1. orthorhombic Pca2₁ HfO2, single-domain (001) epitaxial film at -3% in-plane biaxial strain, 1 ∥ long axis, 3 ∥ polarization defined relative to the fluorite phase: r2SCAN+rVV10 (remark: not checked against measurements) e33 piezoelectric coefficient -0.51 C/m2, e31 piezoelectric coefficient -0.71 C/m2, e32 piezoelectric coefficient -1.61 C/m2, e15 piezoelectric coefficient 0.02 C/m2, e24 piezoelectric coefficient 0.84 C/m2
2. 4H-SiC(0001), with one H on each top Si atom, after adsorbing 6.1 HCl per nm², 0.98 nm² cell: rev-vdW-DF2//r2SCAN+rVV10 (remark: a rebuilt layer, which a real surface needn't reach; on the hexagonally stacked one of this polytype's two terraces; r2SCAN+rVV10 missed its lab check on level shifts) shift of the vacuum level from the unmodified surface, relative to the potential deep in the slab 0.13 eV
3. Si_Ti in the Ti3AlC(001)–m-HfO2(001)–Ti3AlC(001) capacitor stack, in the outermost electrode layer at interface 1, site coordinated by 4 Al, 1 C and 1 O, areal density 7.5×10¹³ cm⁻²: GGA-PBEsol (remark: one site in one model; includes another atom's leaving its site; the oxide holds a little charge at the Fermi level; only its sign was checked against measurements) ΔSBH for electrons (positive = increase in effective work function) 0.05 eV
4. gas-phase ion-pair formation e⁻ + InF3(OMe2) → InF3⁻ + Me2O⁺ + e⁻: ωB97M-V//ωB97X-D3(BJ) (remark: not checked against measurements) E_th (thermochemical, 0 K) 8.45 eV